DFT results

Calculations on an adlayer of Cp on Ni/Si-terminated NiSi(010) (axes b < a < c) (surface cell area 1.73 nm²) with rev-vdW-DF2 yield a work function at a coverage of 2.3 per nm² of 3.63 eV, a mean Bader charge per adsorbate at 2.3 per nm² of -1.43 e, a work function at a coverage of 2.9 per nm² of 3.68 eV, a mean Bader charge per adsorbate at 2.9 per nm² of -1.40 e, a work function at a coverage of 3.5 per nm² of 3.87 eV and a mean Bader charge per adsorbate at 3.5 per nm² of -1.60 e.

Calculations on an adlayer of MeCp on Ir(211) (1.09 nm² cell) with rev-vdW-DF2 yield a work function at a coverage of 0.9 per nm² of 4.61 eV, a mean Bader charge per adsorbate at 0.9 per nm² of -0.10 e, a work function at a coverage of 1.8 per nm² of 4.04 eV, a mean Bader charge per adsorbate at 1.8 per nm² of -0.19 e, a work function at a coverage of 2.7 per nm² of 3.64 eV and a mean Bader charge per adsorbate at 2.7 per nm² of -0.20 e.